{"formula": "free-standing Al2O3(100) (θ parent phase, C2/m, thickness of 5 cation layers)", "case": "orientation given in the axes of a 11.8 × 2.9 × 5.6 Å cell, both faces clean", "xc": "r2SCAN+rVV10", "remark": "not checked against measurements", "tensile (+) or compressive (−) surface stress along the cell's 2.90 Å axis [N/m]": 2.21, "surface stress τ transverse to the 2.90 Å unit-cell edge (τ > 0 tensile) [N/m]": 3.79, "magnitude of the surface stress f_xy (x along the 2.90 Å cell edge) [N/m]": 0.00}